Computed values

HSE06//r2SCAN+rVV10 predicts that initially bare hexagonal La2O3(0001), after replacing 5.8 O per nm² by 2 Cl each (1.20 nm² cell) (remark: a rebuilt layer, which a real surface needn't reach) has a shift of the vacuum level from the unmodified surface (against the potential deep in the slab) of 1.21 eV.